{"formula": "ordered TiVSi1.5Ge0.5", "sg": "Pm", "case": "+2% uniaxial deformation along [010]", "xc": "PET-OMat-S (machine-learned potential)", "volume per atom [Å3/atom]": 14.4}
{"formula": "PbSi3C3Sn", "sg": "P3m1", "case": "+3% uniaxial deformation along [11-20]", "xc": "rev-vdW-DF2", "remark": "doubtful: the cells may differ in a second way, such as a distortion that only some of them made, so their differences needn't come from the stated change", "volume per atom [Å3/atom]": 15.8}
{"formula": "Pb2AlNbO6", "sg": "Pmm2", "case": "biaxial ε_∥ = +1.5%, (001) plane", "xc": "HSE06@PBE", "calculated energy gap [eV]": 2.57}
{"formula": "germanium disulfide", "sg": "Ibam", "case": "biaxial ε_∥ = +1.2%, (001) plane", "xc": "r²SCAN+D3(BJ)", "hole effective mass (harmonic mean over directions) [m0]": 1.971, "elastic strain energy [meV per atom]": 0.513, "average in-plane stress (σ_xx + σ_yy)/2 (tensile > 0) [GPa]": 0.255}
{"formula": "SnWS5", "sg": "C2", "case": "[010], [100] shear strain component = +3%", "xc": "PBE", "remark": "doubtful: the cells may differ in a second way, such as a distortion that only some of them made, so their differences needn't come from the stated change", "average electron effective mass [m0]": 0.62}
{"formula": "Zn2Al2O5", "sg": "P63/mmc", "xc": "PBEsol+D3(BJ)", "average electron effective mass [m0]": 0.31}
{"formula": "ordered Sc2FeIn0.5Al0.5", "sg": "Pmmm", "case": "biaxial ε_∥ = +1.2%, (010) plane", "xc": "MACE-MPA-0 (machine-learned potential)", "volume per atom [Å3/atom]": 18.4}
{"formula": "1T-SnSSe", "case": "+3.6% uniaxial deformation along [11-20]", "xc": "r²SCAN+D3(BJ)", "static dielectric constant κ": 15.9}
{"formula": "ordered LiInSnSb1.5As0.5", "sg": "Fmm2", "xc": "SevenNet-l3i5 (machine-learned potential)", "volume per atom [Å3/atom]": 30.8}
{"formula": "SnZnO2", "sg": "P3m1", "xc": "MACE-MPA-0 (machine-learned potential)", "remark": "doubtful: it relaxed to a cell whose proportions differ from the given one's by over 8%; without LO-TO splitting", "highest optical phonon frequency at Γ [cm^-1]": 436}
{"formula": "LaBiTi2O6", "sg": "P3m1", "case": "pressure: 2.5 GPa", "xc": "PBE", "remark": "doubtful", "density of states within about 0.2 eV of the Fermi energy [states/eV per atom]": 0.195}
{"formula": "In3AsSb2", "sg": "I4/mmm", "xc": "PBE", "volume per atom [Å3/atom]": 27.3}
{"formula": "Au2AgIn2", "sg": "P3m1", "xc": "r²SCAN+rVV10", "remark": "doubtful", "density of states within about 0.2 eV of the Fermi energy [states/eV per atom]": 0.321}
{"formula": "ordered MnSe0.75Te0.25", "sg": "Pmm2", "xc": "MACE-MPA-0 (machine-learned potential)", "lowest zone-center optical phonon frequency (negative if imaginary) [cm^-1]": 55.88}
{"formula": "BiSb3Se3Te3", "sg": "R3m", "xc": "PET-OMat-S+D3(BJ) (machine-learned potential)", "E_form [eV per atom]": -0.21}
{"formula": "LaYV2O6", "sg": "P4/mmm", "xc": "PBEsol+U", "remark": "not the ground state", "density of states within about 0.2 eV of the Fermi energy [states/eV per atom]": 0.629}